With DFT-r2SCAN, we obtain for Fr4Au4SeS3 (No. 44) an average distance from S to its 2 nearest neighbors of 2.320 Å. Calculations on Ca2Ga4Se3S5 (No. 6) with DFT-r2SCAN yield an average distance from S to its 2 nearest neighbors of 2.299 Å and an average distance from Se to its 2 nearest neighbors of 2.410 Å. Calculations on Ga4Se5S (No. 8) with DFT-HSE06 yield an average distance from S to its 2 nearest neighbors of 2.342 Å and an average distance from Se to its 2 nearest neighbors of 2.403 Å. With DFT-r2SCAN, we obtain for BeCdGeSO3 (No. 1) an average distance from S to its 2 nearest neighbors of 2.278 Å. With DFT-r2SCAN, we obtain for Ba2Ga2Al2Se7S (Cm) an average distance from S to its 2 nearest neighbors of 2.288 Å and an average distance from Se to its 2 nearest neighbors of 2.411 Å. With DFT-PBEsol, we obtain for AgZnVS3O (No. 1) an average distance from S to its 2 nearest neighbors of 2.244 Å. Calculations on Ba3Sc2ZrS5O4 (No. 1) with DFT-r2SCAN yield an average distance from S to its 2 nearest neighbors of 2.525 Å. With DFT-r2SCAN, we obtain for Ca2Ga2Al2Se7S (No. 6) an average distance from S to its 2 nearest neighbors of 2.319 Å and an average distance from Se to its 2 nearest neighbors of 2.405 Å. With r2SCAN+D3(BJ), we obtain for In2Al2Te3S3 (Cm) an average distance from S to its 2 nearest neighbors of 2.325 Å and an average distance from Te to its 2 nearest neighbors of 2.745 Å. Calculations on CuNb2S5O (P1) with DFT-r2SCAN yield an average distance from S to its 2 nearest neighbors of 2.333 Å. With DFT-HSE06, we obtain for Ra2Mg4Se5S (C2) an average distance from S to its 2 nearest neighbors of 2.527 Å and an average distance from Se to its 2 nearest neighbors of 2.611 Å. Calculations on Li2Ba2ZrS5 (C2/m) with DFT-r2SCAN yield an average distance from S to its 2 nearest neighbors of 2.459 Å. With r2SCAN+D3(BJ), we obtain for InSeS2 (P1) an average distance from S to its 2 nearest neighbors of 2.397 Å. With DFT-PBEsol, we obtain for BaAg2HfSeS3 (No. 1) an average distance from S to its 2 nearest neighbors of 2.409 Å.